Computed values

1. copper dialuminide in I4/mcm, no. 140, manganese diffusion via vacancies, on the Al sublattice, in a pair with one Al vacancy: RPBE on r²SCAN geometries (remark: not checked against measurements) impurity–vacancy binding energy (positive if attractive) 0.31 eV
2. nickel monoaluminide in Pm-3m, no. 221, sodium diffusion via vacancies, on the Al sublattice, in a pair with one Al vacancy: optB86b-vdW on r²SCAN geometries (remark: not checked against measurements) impurity–vacancy binding energy (positive if attractive) 0.22 eV
3. zirconium nitride in Fm-3m, no. 225, copper diffusion via vacancies, on the N sublattice, in a pair with one N vacancy: RPBE on r²SCAN geometries (remark: not checked against measurements) impurity–vacancy binding energy (positive if attractive) 0.08 eV
4. RuAl in Pm-3m, Sn migration by the vacancy mechanism, on Ru's site, paired with a vacancy of Ru: r²SCAN (remark: not checked against measurements; may not be converged with the cell's size) impurity–vacancy binding energy (positive if attractive) 0.25 eV